DFT results

Compound, Space group, Method, Remark, Energy of mixing from Pd2CuSn and Ni2CuSn in the Pmmm structure [meV/atom]
NiPd₃Cu₂Sn₂, No. 47, optB86b-vdW, doubtful: it includes the strain energy of another functional's geometry, 8.881
Ni7PdCu4Sn4, Pmmm, optB86b-vdW, doubtful: it includes the strain energy of another functional's geometry, 11.40